First-principles data

Ba4Hf3O10 in I4/mmm, no. 139, Hf interstitial by hybrid DFT (HSE06) -> transition level above valence band (+4/+2) 4.64 eV, transition level below conduction band (+4/+2) 0.55 eV